DFT results

r2SCAN+SOC predicts that triclinic Ru1 W1 (P-1, triclinic) has a density of states within about 0.4 eV of the Fermi level of 0.726 states/eV per atom.
vdW-DF2 predicts that BaSrO8 (C2) has a density of states within about 0.4 eV of the Fermi level of 1.178 states/eV per atom and an energy of mixing from BaO4 and SrO4 in the C2/c structure of 9.423 meV/atom.
r2SCAN gives orthorhombic As1 V1 Zr1 (Fmmm, orthorhombic) a density of states within about 0.4 eV of the Fermi level of 0.548 states/eV per atom and a highest zone-centre vibration of the computed cell of 307.9 cm⁻¹.
HSE06 predicts that tetragonal Pt1 Ta1 (P4/mmm, tetragonal) has a density of states within about 0.4 eV of the Fermi level of 0.400 states/eV per atom and a highest zone-centre vibration of the computed cell of 207.9 cm⁻¹.
r2SCAN predicts that monoclinic Cd1 S1 Sn1 (P2<sub>1</sub>/m, monoclinic) (remark: doubtful: the cells may differ in a second way, such as a distortion that only some of them made, so their differences needn't come from the stated change) has a density of states within about 0.4 eV of the Fermi level of 0.238 states/eV per atom.
HSE06 predicts that orthorhombic Al9 Nb2 Ti1 (Fmmm, orthorhombic) (P = 10 GPa) has a density of states within about 0.4 eV of the Fermi level of 0.216 states/eV per atom.
TASK gives tetragonal Mn1 Sn1 Sr1 (P4/nmm, tetragonal) (remark: not the ground state) a density of states within about 0.4 eV of the Fermi level of 0.341 states/eV per atom, a spin polarisation near the Fermi level of -48.74 % and a largest spin moment on one atom of 4.311 μB.
HSE06 predicts that monoclinic Ba1 La1 S2 (C2/m, monoclinic) has a density of states within about 0.4 eV of the Fermi level of 0.343 states/eV per atom and a highest zone-centre vibration of the computed cell of 243.1 cm⁻¹.
r2SCAN predicts that cubic Ga4 Ir3 Ru1 (Im-3m, cubic) has a density of states within about 0.4 eV of the Fermi level of 0.178 states/eV per atom, a shear modulus (Hill average) of 99.33 GPa, a Young's modulus (Hill average) of 262.6 GPa, a highest zone-centre vibration of the computed cell of 250.6 cm⁻¹, an energy of mixing from IrGa and RuGa in the Pm-3m structure of -67.35 meV/atom and a Poisson's ratio (Hill average) of 0.322.
HISS predicts that trigonal Au9 Li1 Pt2 (P-3m1, trigonal) has a density of states within about 0.4 eV of the Fermi level of 0.240 states/eV per atom.
TPSS predicts that rhombohedral Ca2 Mg1 Rh3 (R-3m, rhombohedral) (remark: doubtful: the average over energy may be far from the value at the Fermi level itself, and can even change the other way) has a density of states within about 0.4 eV of the Fermi level of 0.896 states/eV per atom.
PBEsol gives tetragonal Ce1 Co1 Ge2 Si1 (I4mm, tetragonal) a density of states within about 0.4 eV of the Fermi level of 1.915 states/eV per atom, a highest zone-centre vibration of the computed cell of 403.4 cm⁻¹ and an energy of mixing from CeCoGe3 and CeCoSi3 in the I4mm structure of 20.61 meV/atom.
PBEsol gives monoclinic C2 Hf1 W2 (C2/m, monoclinic) a density of states within about 0.4 eV of the Fermi level of 0.424 states/eV per atom.
PBEsol gives orthorhombic Nb4 Pt1 (Fmmm, orthorhombic) a density of states within about 0.4 eV of the Fermi level of 0.996 states/eV per atom and a highest zone-centre vibration of the computed cell of 237.2 cm⁻¹.
LDA gives orthorhombic Ga3 Mo3 Nb3 Sc2 Ti1 (Cmm2, orthorhombic) a density of states within about 0.4 eV of the Fermi level of 0.658 states/eV per atom.
r2SCAN gives trigonal Mo3 N6 V1 Zr2 (P312, trigonal) a density of states within about 0.4 eV of the Fermi level of 0.351 states/eV per atom.